{"formula": "Ruddlesden-Popper Ca5Hf4O13", "case": "stress-free, space group Cmc21, the ideal Ruddlesden-Popper cell's axes a ≤ b, single domain at 0 K and fixed strain", "xc": "PBEsol", "remark": "not checked against measurements", "permittivity between fields of ±1 MV/cm (along c)": 25.7, "polarization induced by 1 MV/cm (along c) [μC/cm²]": 2.19, "energy density stored at 1 MV/cm (along c) [J/cm³]": 1.09}
{"formula": "a-Rh65Ti35", "case": "melt-quenched, frozen ions", "xc": "PBEsol + Kubo-Greenwood", "remark": "the same calculation in r2SCAN missed its lab check on glasses; one sample is partly crystalline; a learned potential made the glass", "residual resistivity [μΩ cm]": 164}
{"formula": "extra hydrogen atom in an interstitial position near the SiO2/SiC(11-20) boundary (4H polytype)", "case": "2.2 Å into amorphous SiO2 from interface 1, bonded to 1 O at charge +1 and to 1 O at charge -1, EF at the VBM of 4H-SiC, relative to H2 molecules", "xc": "r²SCAN", "remark": "one site in one model; the defect moves or rebonds away from this site; the H stays a proton, with its electrons on the stack's own atoms; not checked against measurements", "formation energy (charge 0) [eV]": -0.45}
{"formula": "bare (10-10)-oriented AlN surface", "case": "ordered monolayer of the thiol C12H23F3S (R-SH → RS* + H*, R = 12,12,12-trifluorododecyl, H* on a surface anion), packing density 2.59 molecules/nm², 2 per supercell", "xc": "rev-vdW-DF2", "number of gauche bonds in the tails [per cell]": 0, "mean number of bonds to the surface [per molecule]": 2, "mean bond length from the molecule's S to the surface's Al [Å]": 2.47}